PET-OMAD-S (machine-learned potential) predicts that ordered W0.5Mo0.5O3 in P4mm, #99 has an energy relative to the P4/nmm order with 100% unlike pairs of -2.269 meV/atom.